1. Cr(110)/SrF₂(111) interface: r²SCAN+rVV10 interlayer distance at the interface 1.69 Å